With DFT-r2SCAN, we obtain for a Ga atom (bonded to 4 O; 3.06 Å from the defect) at interstitial H (charge -1; as H on metal; nearest metals In at 1.9 Å, In at 2.1 Å, Ga at 3.1 Å, Ga at 3.1 Å and Zn at 3.4 Å) in amorphous InGaZnO4 of low density (5.24 g/cm³) (remark: such values missed their lab check; a learned potential made the glass; usually not the lowest form at this charge) a quadrupole coupling C_Q of ⁷¹Ga of 8.9 MHz and a field-gradient asymmetry η of 0.65.
With HSE06 on r2SCAN geometries, we obtain for a Ga atom (bonded to 4 O; 2.97 Å from the defect) at interstitial H (charge -1; as H on metal; nearest metals Ga at 1.5 Å, Zn at 2.5 Å, In at 2.5 Å, Ga at 3.0 Å and Zn at 3.4 Å) in In-Ga-Zn oxide (amorphous, 1:3:2 metal atomic ratio) (remark: such values missed their lab check; a learned potential made the glass; usually not the lowest form at this charge) a quadrupole coupling C_Q of ⁷¹Ga of -20.2 MHz.
With HSE06 on r2SCAN geometries, we obtain for a Ga atom (bonded to 4 O; 3.74 Å from the defect) at an O vacancy (charge 0; the missing O was bonded to 3 Ga; nearest metals Ga at 1.5 Å, Ga at 1.6 Å, Ga at 2.2 Å, Ga at 3.4 Å and Ga at 3.5 Å) in amorphous-phase Ga2O3 (remark: such values missed their lab check; a learned potential made the glass) a quadrupole coupling C_Q of ⁷¹Ga of 26.3 MHz.